compound, symmetry, functional, remark, energy of mixing from Ge3Si3N8 and Zr3Si3N8 in the Pm structure [meV/atom]
Zr2GeSi3N8, Pm, PET-MAD-S 1.6 (machine-learned potential), doubtful: the cell and its end members may not have kept one structure, -10.94